Computed values

C15 Ir₂Ca (space group Fd-3m)
functional: DFT-r2SCAN
theoretical density: 13.21 g/cm^3
crystal binding energy relative to isolated atoms: 5.97 eV/atom
total DOS at the Fermi energy: 0.609 per eV per atom